When one H2O molecule on free-standing monolayer h-BN with a ten-atom hole (two fused rings) whose 8 rim atoms each carry one H (the relaxed defect's two sides differ, and one is called the upper, at the transition state for passing through) is calculated with HSE06-D3(BJ) on r2SCAN+rVV10 geometries (remark: the molecule can also react with the sheet), the calculated occupied–unoccupied gap at the Brillouin-zone centre (94-atom periodic sheet) is 5.45 eV.

We ran HSE06-D3(BJ) on r2SCAN+rVV10 geometries on a pristine freestanding hexagonal SiO$_{2}$ bilayer with one HF molecule on it (transition-state structure for through-plane transport) and found that its calculated occupied–unoccupied gap at the Brillouin-zone centre (84-atom periodic sheet) is 7.37 eV.